First-principles data

Within r2SCAN + T-matrix and Boltzmann transport, the Pt_Si defect in 4H-silicon carbide (4H polytype, Si(h) site, q = +2, no phonon-carrier scattering, defect concentration 1×10²⁰ cm⁻³, directionally averaged) (remark: this method missed its lab check on dopants that give free carriers; the defect's scattering is probably a little low) is found to have a lattice contribution to the thermal conductivity at 200 K of 180 W m⁻¹ K⁻¹, a lattice contribution to the thermal conductivity at 400 K of 110 W m⁻¹ K⁻¹ and a lattice contribution to the thermal conductivity at 600 K of 81.6 W m⁻¹ K⁻¹.